{"compound": "amorphous germanium-selenium (49 at.% Ge and 51 at.% Se)", "method": "r2SCAN+rVV10", "remark": "a learned potential made the glass", "density [g/cm³]": 4.755, "Young's modulus [GPa]": 29.475, "mean coordination": 2.990, "mean bond length [Å]": 2.493, "formation energy [eV/atom]": -0.127}
{"compound": "amorphous Si92H8 at 2.207 g/cm³", "method": "r2SCAN+rVV10", "remark": "a learned potential made the glass", "harmonic heat capacity (100 K) [J/(g K)]": 0.302, "harmonic heat capacity (150 K) [J/(g K)]": 0.473, "harmonic heat capacity (200 K) [J/(g K)]": 0.600, "harmonic heat capacity (250 K) [J/(g K)]": 0.689, "harmonic heat capacity (300 K) [J/(g K)]": 0.749, "harmonic heat capacity (400 K) [J/(g K)]": 0.821}